First-principles data

One NH3 molecule in amorphous organosilicate dielectric (SiCOH) averaging 0.33 methyl groups per silicon atom (simulated as Si30C10O55H30) (single-cell bottleneck, ring: 13 Si + 13 O, centre to nearest atom of unperturbed glass: 1.11 Å, shortest contact: H–H 2.08 Å) was studied in transition-state theory on r2SCAN+rVV10 (remark: not checked against measurements; the glass is a bond-switching model; a lower path may be missing; the top is approximate, as no saddle converged; uncertain by an order of magnitude or more; a real film may be far more permeable), where its log10 of the permeability in mol/(m s Pa) (that cell's, dilute gas, 200 °C) equals -17.9 and its log10 of the permeability in mol/(m s Pa) (that cell's, dilute gas, 400 °C) equals -16.9.
One N2 molecule in non-crystalline Ta2O5 (at the bottleneck of one simulation cell, within a ring of 5 Ta and 5 O, centered 1.31 Å from the nearest atom of the unperturbed glass, shortest contact N···O 2.41 Å) was studied in transition-state theory on r2SCAN+rVV10 (remark: not checked against measurements; a learned potential made the glass; bonds of the glass change; uncertain by an order of magnitude or more; a real film may be far more permeable), where its log10 of the permeability in mol/(m s Pa) (that cell's, dilute gas, 25 °C) equals -73.0, its log10 of the permeability in mol/(m s Pa) (that cell's, dilute gas, 200 °C) equals -51.8 and its log10 of the permeability in mol/(m s Pa) (that cell's, dilute gas, 400 °C) equals -41.0.
Within transition-state theory on rev-vdW-DF2 on r2SCAN+rVV10 geometries, one Kr atom in amorphous ZrO2 (remark: not checked against measurements; a learned potential made the glass; may be too low, as a cell with no path isn't counted; uncertain by an order of magnitude or more; a real film may be far more permeable; in some cells a lower path may be missing, or one of the path's saddles is unconfirmed, so the barrier may be too low) is found to have a log10 of the permeability in mol/(m s Pa) (dilute gas, 25 °C, median over 4 cells) of -119.5, a log10 of the permeability in mol/(m s Pa) (dilute gas, 200 °C, median over 4 cells) of -80.7 and a log10 of the permeability in mol/(m s Pa) (dilute gas, 400 °C, median over 4 cells) of -61.1.
Within transition-state theory on rev-vdW-DF2 on r2SCAN+rVV10 geometries, one H2 molecule in organosilicate glass (SiCOH) with CH2 as a quarter of its bridges (modelled as Si32C16O48H32) (remark: not checked against measurements; the glass is a bond-switching model; uncertain by an order of magnitude or more; a real film may be far more permeable; in some cells the top is approximate, as no saddle converged) is found to have a log10 of the permeability in mol/(m s Pa) (dilute gas, 25 °C, median over 5 cells) of -18.7, a log10 of the permeability in mol/(m s Pa) (dilute gas, 200 °C, median over 5 cells) of -16.4 and a log10 of the permeability in mol/(m s Pa) (dilute gas, 400 °C, median over 5 cells) of -15.1.
Within transition-state theory on r2SCAN on r2SCAN+rVV10 geometries, one Ar atom in a-SiCN:H with 21 at.% H (modeled as Si46N32C26H28) (remark: not checked against measurements; the glass is a bond-switching model; uncertain by an order of magnitude or more; a real film may be far more permeable) is found to have a log10 of the permeability in mol/(m s Pa) (dilute gas, 25 °C, median over 5 cells) of -63.8, a log10 of the permeability in mol/(m s Pa) (dilute gas, 200 °C, median over 5 cells) of -45.5 and a log10 of the permeability in mol/(m s Pa) (dilute gas, 400 °C, median over 5 cells) of -36.2.
One CO molecule in hydrogenated amorphous silicon nitride (SiN:H) with 20% H (modelled as Si44N62H26) was studied in transition-state theory on r2SCAN+rVV10 (remark: not checked against measurements; the glass is a bond-switching model; for the intact gas, which may also react with the glass; uncertain by an order of magnitude or more; a real film may be far more permeable; in some cells what the saddle joins is unconfirmed, or the gas reacts beyond the saddle), where its log10 of the permeability in mol/(m s Pa) (dilute gas, 25 °C, median over 5 cells) equals -60.7, its log10 of the permeability in mol/(m s Pa) (dilute gas, 200 °C, median over 5 cells) equals -44.2 and its log10 of the permeability in mol/(m s Pa) (dilute gas, 400 °C, median over 5 cells) equals -35.7.
Within transition-state theory on r2SCAN+rVV10, one Ne atom in non-crystalline HfO2 (diffusion bottleneck in a single cell, its center 1.56 Å from the closest atom of the guest-free glass, closest contact d(Ne–O) = 2.21 Å) (remark: not checked against measurements; a learned potential made the glass; bonds of the glass change; the gas only turns or shifts at the saddle; uncertain by an order of magnitude or more; a real film may be far more permeable) is found to have a log10 of the permeability in mol/(m s Pa) (that cell's, dilute gas, 25 °C) of -56.8, a log10 of the permeability in mol/(m s Pa) (that cell's, dilute gas, 200 °C) of -41.1 and a log10 of the permeability in mol/(m s Pa) (that cell's, dilute gas, 400 °C) of -33.0.
Within transition-state theory on r2SCAN+rVV10, one NH3 molecule in organosilicate glass (SiCOH) with CH3/Si = 2/3 (Si27C18O45H54 model) (bottleneck geometry for a single cell: centre to nearest atom of the empty glass 1.82 Å, shortest guest–glass separation H···H 2.22 Å) (remark: not checked against measurements; the glass is a bond-switching model; uncertain by an order of magnitude or more; a real film may be far more permeable) is found to have a log10 of the permeability in mol/(m s Pa) (that cell's, dilute gas, 25 °C) of -13.5, a log10 of the permeability in mol/(m s Pa) (that cell's, dilute gas, 200 °C) of -13.7 and a log10 of the permeability in mol/(m s Pa) (that cell's, dilute gas, 400 °C) of -13.7.
One H2 molecule in amorphous SiO2 was studied in transition-state theory on rev-vdW-DF2 on r2SCAN+rVV10 geometries (remark: not checked against measurements; a learned potential made the glass; uncertain by an order of magnitude or more; in some cells one of the path's saddles is unconfirmed, so the barrier may be too low), where its log10 of the permeability in mol/(m s Pa) (dilute gas, 25 °C, median over 5 cells) equals -20.0, its log10 of the permeability in mol/(m s Pa) (dilute gas, 200 °C, median over 5 cells) equals -17.4, its log10 of the permeability in mol/(m s Pa) (dilute gas, 400 °C, median over 5 cells) equals -16.1 and its log10 of the permeability in mol/(m s Pa) (dilute gas, 900 °C, median over 5 cells) equals -14.5.
Within transition-state theory on r2SCAN+rVV10, one triplet O2 molecule in amorphous SiOCN with 11% H (modelled as Si40O40N18C10H14) (remark: not checked against measurements; the glass is a bond-switching model; the search can miss sites where the gas takes an electron or reacts; uncertain by an order of magnitude or more; a real film may be far more permeable; in some cells the barrier is only a lower bound for its path) is found to have a log10 of the permeability in mol/(m s Pa) (dilute gas, 25 °C, median over 5 cells) of -23.5, a log10 of the permeability in mol/(m s Pa) (dilute gas, 200 °C, median over 5 cells) of -20.3 and a log10 of the permeability in mol/(m s Pa) (dilute gas, 400 °C, median over 5 cells) of -18.6.
Within transition-state theory on r2SCAN on r2SCAN+rVV10 geometries, one Ar atom in H-free amorphous silicon oxycarbide with 9 at.% C (Si42C10O64 model) (remark: not checked against measurements; the glass is a bond-switching model; may hold only below about 10^5 Pa; uncertain by an order of magnitude or more; a real film may be far more permeable; in some cells the top is approximate, as no saddle converged) is found to have a log10 of the permeability in mol/(m s Pa) (dilute gas, 25 °C, median over 5 cells) of -33.4.
One CH4 molecule in amorphous SiC:H dielectric whose H atomic fraction is 42% (represented by Si40C44H60) was studied in transition-state theory on r2SCAN on r2SCAN+rVV10 geometries (remark: not checked against measurements; the glass is a bond-switching model; uncertain by an order of magnitude or more; a real film may be far more permeable; in some cells a lower path may be missing), where its log10 of the permeability in mol/(m s Pa) (dilute gas, 25 °C, median over 5 cells) equals -64.9, its log10 of the permeability in mol/(m s Pa) (dilute gas, 200 °C, median over 5 cells) equals -46.6 and its log10 of the permeability in mol/(m s Pa) (dilute gas, 400 °C, median over 5 cells) equals -37.3.